Calculated properties

α-tungsten trioxide (P4/nmm) ([100]–[001] shear strain: +2.25%) was studied in HSE06 (remark: doubtful), where its effective mass of electrons equals 0.28 m_0. As measured, unstrained WO3 (P21/c) has an electron mass of 0.9 m_e (298 K, approximate value).
Within r²SCAN+rVV10, GaSbSe (Cm) (remark: doubtful) is found to have an effective mass of electrons of 0.56 m_0.
BaSr2S3 (C2/c) was studied in TASK (remark: doubtful), where its effective mass of electrons equals 0.44 m_0.
Within PBEsol, Ca2Nb2O7 (calcium pyroniobate) (C2/m) ((001) in-plane biaxial strain of -2%) (remark: doubtful) is found to have an effective mass of electrons of 2.91 m_0.
C10H18Br2N4O2Sn (P-1) was studied in r²SCAN+D3(BJ), where its effective mass of electrons equals 2.21 m_0.
Within r2SCAN, Tl2FeSe2 (Ibam) (remark: not the ground state) is found to have an effective mass of electrons of 0.97 m_0.
Within LAK, Pb5GeO8 (P-1) (remark: doubtful) is found to have an effective mass of electrons of 1.36 m_0.
Within rVV10, C16H4F6P2Se2 (P-1) (6 GPa) is found to have an effective mass of electrons of 2.49 m_0.
Within AM05, delafossite ScCuO2 (R-3m) ((0001) in-plane biaxial strain of +4.5%) is found to have an effective mass of electrons of 0.75 m_0.
C4H10Se (P1) ((010) in-plane biaxial strain of +1.5%) was studied in HSE06+D3, where its effective mass of electrons equals 1.04 m_0.
Within r²SCAN+D3(BJ), KSbI4 (C2/m) (remark: doubtful) is found to have an effective mass of electrons of 0.68 m_0.
MgLi2SiTe4 (I-42m) was studied in r2SCAN, where its effective mass of electrons equals 0.39 m_0.
Within MVS, CdP2 (cadmium diphosphide) (Pna21) ((100)-plane biaxial strain: +2%, cell clamped out of plane) is found to have an effective mass of electrons of 0.53 m_0.
SnGe2Br6 (C2/m) was studied in HSE06, where its effective mass of electrons equals 0.40 m_0.
C8H14O6Te2 (P-1) was studied in r²SCAN+D3(BJ), where its effective mass of electrons equals 1.76 m_0.
Within r2SCAN, NaLi3Ta4O12 (Im-3) (remark: doubtful) is found to have an effective mass of electrons of 0.53 m_0.
Within r2SCAN, marcasite iron disulfide (Pnnm) (uniaxially strained by -1.2% along [010]) is found to have an effective mass of electrons of 1.57 m_0.
Within r2SCAN, BaYBS4 (C2/m) (on the lattice of BaBiBS4) is found to have an effective mass of electrons of 0.73 m_0.
Within LDA, Zn2SeS (P-4m2) is found to have an effective mass of electrons of 0.13 m_0.
C12H12S4 (P21/c) (6 GPa) was studied in r²SCAN+D3(BJ) (remark: doubtful: two programs disagree under rVV10), where its effective mass of electrons equals 4.25 m_0.
Within r²SCAN+D3(BJ)+SOC, pyrite-type platinum pernitride ((001) in-plane biaxial strain of -1.6%) (remark: doubtful) is found to have an effective mass of electrons of 0.51 m_0.
Within MS0, Li8SnSiO8 (Amm2) is found to have an effective mass of electrons of 0.69 m_0.
CdLa2MnO6 (R-3) was studied in r²SCAN+rVV10, where its effective mass of electrons equals 1.46 m_0.
InBiSe2 (R3m) was studied in r²SCAN+rVV10, where its effective mass of electrons equals 0.23 m_0.